[HSE06] (In, Nb) co-doped monoclinic Hf0.5Zr0.5O2 (P21/c) with 12.5% In and 12.5% Nb on the cation sites, stress-free, one quasi-random Hf12Zr12In4Nb4O64 cell (remark: not checked against measurements): min(apc, bpc, cpc) = 5.128 Å, middle pseudocubic lattice parameter = 5.164 Å, longest edge of the pseudocubic cell = 5.323 Å
[PBEsol] tetragonal (P42/nmc) Hf0.5Zr0.5O2 with Ga on 6.25% of the cation sites and compensating vacancies on 1.56% of the O sites, clamped to the polar phase's (111) plane at +1% biaxial strain, in its own lowest orientation, one quasi-random Hf15Zr15Ga2O63 cell (remark: not checked against measurements; the tetragonal cell is distorted, and is tetragonal only on average): min(apc, bpc, cpc) = 5.060 Å, middle pseudocubic lattice parameter = 5.073 Å, longest edge of the pseudocubic cell = 5.184 Å
[r2SCAN] antipolar orthorhombic (Pbca) ZrO2 co-doped with 3.12 cat.% Al and 3.12 cat.% Ta, stress-free, one quasi-random Zr30AlTaO64 cell (remark: not checked against measurements): min(apc, bpc, cpc) = 5.031 Å, middle pseudocubic lattice parameter = 5.084 Å, longest edge of the pseudocubic cell = 5.249 Å
[PBEsol] monoclinic P21/c polymorph of ZrO2 doped with yttrium (6.25% of metal sites, each cation plane normal to the polar phase's b axis filled before the adjacent one is started) and compensated by oxygen vacancies (1.56% of oxygen sites), stress-free, Zr30Y2O63 cell: min(apc, bpc, cpc) = 5.149 Å, middle pseudocubic lattice parameter = 5.220 Å, longest edge of the pseudocubic cell = 5.312 Å